Computed values

crystal; symmetry; functional; remark; result
Ba₂MnO₆Po; Fm3̄m, cubic; HSE06; "not the ground state; doubtful"; electron effective mass 0.27 electron masses
SrLa2P; Cm; HSE06; -; density of states within about 0.4 eV of the Fermi level 1.024 states/eV per atom